Simulation summary

amorphous InGaZnO<sub>4</sub> with a low mass density of 5.24 g cm⁻³, O atom (bonded to 2 In and 1 Ga; 2.81 Å from the defect) at an O vacancy (charge +2; the missing O was bonded to 2 Ga and 1 Zn; nearest metals Zn at 2.3 Å, Ga at 2.5 Å, Ga at 2.7 Å, In at 3.3 Å and Ga at 3.8 Å)
functional: r²SCAN
remark: not checked against measurements; a learned potential made the glass; includes a lasting rearrangement of the glass; without the cell's charged background, about 0.2 eV higher per unit of positive charge; with the core hole its sign may differ
initial-state O 1s core-level binding energy shift relative to the O average in the defect-free film: -0.24 eV
initial-state O 1s core-level shift (CLS) from the same atom's binding energy in the pristine structure: -0.27 eV